Computed values

## MgCdMn4S2Se4 (P1)
PBEsol results
remark: not the ground state
density: 4.217 g/cm³
mean distance to the nearest neighbour: 2.452 Å
lattice constant a: 7.075 Å
lattice constant b: 7.075 Å
lattice constant c: 7.077 Å
mean distance from the Mn site to its 4 nearest neighbours: 2.474 Å

## AlMo (C2/m)
r2SCAN results
density: 6.712 g/cm³
mean distance to the nearest neighbour: 2.658 Å
lattice constant a: 8.896 Å
lattice constant b: 4.516 Å
lattice constant c: 5.430 Å
β of the conventional cell: 123.2 °

## YAuZn2Ge (I4mm)
PBEsol results
density: 8.889 g/cm³
mean distance to the nearest neighbour: 2.622 Å
lattice constant a: 4.004 Å
lattice constant c: 11.40 Å
mean distance from the Y site to its 16 nearest neighbours: 3.292 Å

## W3Si5C8 (P3m1)
r2SCAN results
density: 7.218 g/cm³
mean distance to the nearest neighbour: 1.921 Å
lattice constant a: 3.093 Å
lattice constant c: 21.88 Å
mean distance from the W site to its 4 nearest neighbours: 2.057 Å

## C4H10N4Se2 (P21/c)
HSE06+D3 results
density: 2.144 g/cm³
mean distance to the nearest neighbour: 1.154 Å
lattice constant a: 4.940 Å
lattice constant b: 6.093 Å
lattice constant c: 14.64 Å
β of the conventional cell: 107.0 °

## Ti3W2Rh (I4/mmm), I4/mmm ordering, 56% unlike pairs
r2SCAN results
density: 11.00 g/cm³
mean distance to the nearest neighbour: 2.692 Å
lattice constant a: 4.449 Å
lattice constant c: 18.74 Å

## Hg5Mg2Se7 (R-3m)
r2SCAN results
density: 8.302 g/cm³
mean distance to the nearest neighbour: 2.827 Å
lattice constant a: 4.002 Å
lattice constant c: 69.40 Å
mean distance from the Se site to its 6 nearest neighbours: 2.841 Å

## Cu5Zn4Ga (P4/mmm)
r2SCAN results
density: 8.568 g/cm³
mean distance to the nearest neighbour: 2.534 Å
lattice constant a: 2.985 Å
lattice constant c: 14.11 Å
mean distance from the Ga site to its 14 nearest neighbours: 2.723 Å

## V2Co3Cu (Amm2)
PBEsol results
density: 8.459 g/cm³
mean distance to the nearest neighbour: 2.377 Å
lattice constant a: 4.133 Å
lattice constant b: 4.125 Å
lattice constant c: 7.880 Å
mean distance from the Cu site to its 12 nearest neighbours: 2.563 Å

## SnZrSe2Te2 (C2/m)
rVV10 results
density: 5.726 g/cm³
mean distance to the nearest neighbour: 2.858 Å
lattice constant a: 14.34 Å
lattice constant b: 3.959 Å
lattice constant c: 7.323 Å
β of the conventional cell: 119.7 °

## NbW3Se5Te3 (P3m1)
r2SCAN+D3(BJ) results
density: 8.690 g/cm³
mean distance to the nearest neighbour: 2.597 Å
lattice constant a: 3.421 Å
lattice constant c: 26.82 Å
mean distance from the W site to its 6 nearest neighbours: 2.603 Å

## Hg4SnS5 (R-3m)
r2SCAN results
density: 8.283 g/cm³
mean distance to the nearest neighbour: 2.728 Å
lattice constant a: 3.950 Å
lattice constant c: 48.13 Å
mean distance from the Hg site to its 6 nearest neighbours: 2.799 Å

## FeCo2NiPd (P1)
PBEsol results
density: 9.786 g/cm³
mean distance to the nearest neighbour: 2.446 Å

## Ag4TiGeS6 (Cm), at a pressure of 8 GPa
PBEsol results
density: 5.972 g/cm³
mean distance to the nearest neighbour: 2.327 Å
mean distance from the Ti site to its 4 nearest neighbours: 2.355 Å

## TlBiS (C2/m)
r2SCAN+D3(BJ) results
density: 8.878 g/cm³
mean distance to the nearest neighbour: 2.826 Å
lattice constant a: 12.06 Å
lattice constant b: 3.567 Å
lattice constant c: 7.800 Å
β of the conventional cell: 96.87 °

## MnCo2Ge (Fm-3m), biaxially strained by -1.6% in the (001) plane
r2SCAN results
density: 8.989 g/cm³
mean distance to the nearest neighbour: 2.452 Å
shortest distance from Ge to its first shell of neighbours: 2.452 Å
longest distance from Ge to its first shell of neighbours: 2.452 Å
strain normal to the (001) plane: 1.866 %

## NaClF6 (R-3m)
HSE06 results
density: 2.463 g/cm³
mean distance to the nearest neighbour: 1.919 Å
lattice constant a: 5.259 Å
lattice constant c: 14.56 Å
mean distance from the Na site to its 12 nearest neighbours: 2.976 Å

## YRu3AlSb (P-6m2)
PBEsol results
density: 8.415 g/cm³
mean distance to the nearest neighbour: 2.647 Å
lattice constant a: 5.566 Å
lattice constant c: 3.978 Å
mean distance from the Sb site to its 6 nearest neighbours: 2.597 Å

## VMnFe (P4/nmm)
PBEsol results
density: 7.924 g/cm³
mean distance to the nearest neighbour: 2.437 Å
lattice constant a: 2.836 Å
lattice constant c: 8.425 Å
mean distance from the Mn site to its 8 nearest neighbours: 2.456 Å

## K2In2O2TeS (Pmm2)
r2SCAN results
density: 3.883 g/cm³
mean distance to the nearest neighbour: 2.376 Å
lattice constant a: 3.626 Å
lattice constant b: 4.266 Å
lattice constant c: 13.81 Å
mean distance from the In site to its 2 nearest neighbours: 2.123 Å

## InAlSbAs (P3m1)
r2SCAN results
density: 4.858 g/cm³
mean distance to the nearest neighbour: 2.564 Å
lattice constant a: 4.333 Å
lattice constant c: 7.115 Å
mean distance from the Sb site to its 4 nearest neighbours: 2.707 Å

## Mn8Al (I4/mmm)
PBEsol results
density: 7.959 g/cm³
mean distance to the nearest neighbour: 2.363 Å
lattice constant a: 8.385 Å
lattice constant c: 2.769 Å
mean distance from the Mn site to its 14 nearest neighbours: 2.570 Å

## YB6 (Pm-3m), -1% biaxial strain in the (110) plane
r2SCAN results
density: 3.776 g/cm³
mean distance to the nearest neighbour: 1.812 Å
shortest distance from B to its first shell of neighbours: 1.609 Å
longest distance from B to its first shell of neighbours: 1.743 Å
strain normal to the (110) plane: 0.827 %
experiment: unstrained YB6 (Pm-3m): density = 3.723 g/cm³ (X-ray density)

## CaCoIn (Pnma)
r2SCAN results
remark: doubtful: a missing or small moment may come from starting with too little spin, or none
density: 5.731 g/cm³
mean distance to the nearest neighbour: 2.776 Å
lattice constant a: 7.212 Å
lattice constant b: 4.307 Å
lattice constant c: 7.978 Å
mean distance from the Co site to its 9 nearest neighbours: 2.893 Å

## TiRu7 (Fm-3m)
r2SCAN results
density: 11.36 g/cm³
mean distance to the nearest neighbour: 2.693 Å
lattice constant a: 7.617 Å
mean distance from the Ru site to its 12 nearest neighbours: 2.693 Å

## LaCeCu2Si2 (P-3m1)
PBEsol results
density: 6.455 g/cm³
mean distance to the nearest neighbour: 2.629 Å
lattice constant a: 4.135 Å
lattice constant c: 8.030 Å
mean distance from the Ce site to its 12 nearest neighbours: 3.049 Å

## LaCr4Se8 (R-3m), alternating spin-up and spin-down (10-10) planes
r2SCAN results
density: 5.142 g/cm³
mean distance to the nearest neighbour: 2.550 Å

## C4H5NO4Te (P-1)
rVV10 results
density: 2.624 g/cm³
mean distance to the nearest neighbour: 1.299 Å
lattice constant a: 5.760 Å
lattice constant b: 7.383 Å
lattice constant c: 8.426 Å
mean distance from the Te site to its 2 nearest neighbours: 1.887 Å

## Li2Ge2Te3 (C2/m)
HSE06 results
density: 4.440 g/cm³
mean distance to the nearest neighbour: 2.713 Å
lattice constant a: 14.31 Å
lattice constant b: 4.363 Å
lattice constant c: 7.295 Å
β of the conventional cell: 117.1 °

## ScAl3C3 (P63/mmc)
r2SCAN results
density: 3.317 g/cm³
mean distance to the nearest neighbour: 2.061 Å
lattice constant a: 3.346 Å
lattice constant c: 16.72 Å
mean distance from the Al site to its first shell of neighbours: 2.016 Å
experiment: a = 3.355, c = 16.776 Å

## RuGe (P63/mmc), started as wurtzite
r2SCAN results
density: 7.848 g/cm³
mean distance to the nearest neighbour: 2.409 Å
lattice constant a: 4.173 Å
lattice constant c: 4.874 Å
shortest distance from Ru to another atom: 2.409 Å

## MgCdHg2S4 (P3m1)
HSE06 results
density: 5.509 g/cm³
mean distance to the nearest neighbour: 2.521 Å
lattice constant a: 4.152 Å
lattice constant c: 26.90 Å
mean distance from the S site to its 4 nearest neighbours: 2.537 Å